{"formula": "CdTe", "sg": "F-43m", "case": "shear plane (110), shear direction [1-10], remaining stresses zero", "xc": "r²SCAN", "remark": "past the first instability in r2SCAN", "min. Cd-Te distance at max. stress (neighbors defined at zero strain) [Å]": 2.91, "maximum Cd–Te bond length at peak stress (bonds as defined in the unstrained crystal) [Å]": 2.95}